With DFT-PBEsol, we obtain for Ni<sub>2</sub>CoCuIn<sub>2</sub> (space group P3m1) ((0001) plane strained biaxially by +1.5%) a lattice parameter along the a axis of 4.286 Å, a lattice parameter c of 5.160 Å, a density of 9.496 g/cm^3, a ⟨d<sub>NN</sub>⟩ of 2.529 Å, a minimum first-shell distance around Cu of 2.568 Å and a maximum distance from Cu to its first-shell neighbors of 2.961 Å.
With N12, we obtain for FePt2Zn (space group P4/mmm) a near-Fermi-level density of states (DOS, window half-width ≈ 0.2 eV) of 0.502 states/eV per atom, an average band velocity magnitude at E<sub>F</sub> of 5.184 10⁵ m/s, a DOS spin polarization near E<sub>F</sub> of -41.80 %, a largest local magnetic moment (spin contribution) of 2.851 μ_B and an orbital magnetic moment of the most magnetic element of 0.066 μ_B.
With MS-B86bl, we obtain for Hf3CoNi2Si3 (space group P3m1) (remark: doubtful: it includes the strain energy of another functional's geometry) a formation energy from the elements of -0.28 eV/atom.
Calculations on C<sub>12</sub>H<sub>10</sub>Br<sub>2</sub>ZnN<sub>2</sub>O<sub>4</sub> (space group P-1) with MACE-MPA-0+D3(BJ) (machine-learned potential) yield a bulk modulus K of 23 GPa.
With SevenNet-0 (machine-learned potential), we obtain for Zr5BSn3 (space group P63/mcm) an average volume per atom of 20.7 A^3/atom.
With SevenNet-l3i5 (machine-learned potential), we obtain for HfRu2TiN2 (space group Pm) (remark: without LO-TO splitting) a highest-frequency Γ mode without LO–TO splitting of 518 1/cm.
Calculations on HfZrMoN<sub>2</sub> (space group Cm) with DFT-r2SCAN yield a calculated band gap of 0.00 eV.
With DFT-PBEsol, we obtain for ZrTi3Pt4In2Sb2 (space group C2) (on the lattice of ZrTi3Ni4In2Sb2) a calculated lowest direct bandgap of 0.936 eV.